Formula  Space group  Functional  Average volume per atom [Å^3/atom]
orthorhombic Ca3YSe4  Cmmm, #65  r2SCAN+rVV10  25.0
RbV(SO4)2  P-3  r2SCAN+U  14.2